Formula, Method, Result
"B for Si in plane 2 (site 1, with 4 Si as neighbours) at a contact of amorphous Zr0.50Si0.50 on Si, sample 3", a tunnelling model on HSE06 with spin–orbit coupling, log₁₀ of the contact resistance-area product in Ω·cm² -8.81
ClH₂Si-AsH₂ bond activation by insertion of N(NH₂), CCSD(T) at the basis limit, binding energy (BE) of the intermediate complex 25.67 kJ/mol; insertion barrier height -24.55 kJ/mol; reaction energy E_rxn -210.70 kJ/mol